| Crystal | Case | Functional | Remark | Result |
|---|---|---|---|---|
| bare Cu(111) | reaction [C5H7O2]* + HfCpCl3 → Cl* + [C5H7O2]Hf(C5H5)Cl2* (HfCpCl3 = trichloro(cyclopentadienyl)hafnium) at a full inhibitor layer of acetylacetone (enol) (bound by Hacac → C5H7O2* + ½ H2; 2.7 per nm²), 1.48 nm² cell, gas at 10 Pa | transition-state theory on r²SCAN+rVV10 | not checked against measurements; a product has no bond to the surface, and might desorb; from a constrained structure, not a true saddle; the top may be a constrained point on the way into the layer; with estimated vibrations | log10 of the back-reaction rate constant in s⁻¹ at 250 °C -7.1 |
| O-site Cl dopant in a-InGaZnO4 (3 K/ps quench) | E_F at the conduction band edge, referenced to half the total energies of Cl2 and O2 | DD-PBE0 | a learned potential made the glass; not checked against measurements | standard deviation of the defect formation energy across sites (q = +1) 0.63 eV |
| ion-pair production in the gas phase (e + HfH2Cl2 → HfH2Cl⁺ + Cl⁻ + e) | - | PBE0-D3(BJ)//ωB97X-D3(BJ) | not checked against measurements | thermochemical threshold at 0 K 9.35 eV |
| surface-bound Al(CH3CH(CH3)O)I2 on Al3Ti (110), Al-terminated | - | rev-vdW-DF2 | - | ΔZPVE on adsorption 0.01 eV; total net Bader charge summed over the adsorbate atoms -1.17 e; adsorption-induced work function change at a coverage of one adsorbate per 1.4 nm² -0.02 eV; harmonic ν_max of the adsorbate 3022 cm-1 |